| compound | space group | case | theory | remark | site spin magnetisation (Voronoi-cell integration) [electrons] |
|---|---|---|---|---|---|
| diamond cubic Si | Fd-3m | Sn on Si's site next to interstitial C, charge +1, spin 1/2, about Cs symmetry, nucleus: Sn with 4 Si at 2.55 to 2.70 Å, part of the defect, 3.88 Å from the atom with the most spin | r2SCAN on HSE06 geometries | sensitive to the k-mesh | 0.001 |